{"compound": "interstitial H in amorphous InGaZnO4 (cooled at 270 K/ps)", "system": "168-atom sample no. 8", "method": "DD-PBE0", "remark": "a learned potential made the glass; the activation energy is too high, to judge by measurements; the highest saddle's energy is only estimated", "percolation barrier for migration, referenced to the deepest site, charge +1 [eV]": 1.25}